Calculated properties

We ran PBE0@PBE on HfSnSi2O8 in #71 and found that its computed Eg is 5.2 eV. When SrSnS3 in #194 is calculated with PBE (remark: doubtful: so small a gap may close between the k-points), the computed Eg is 0.1 eV.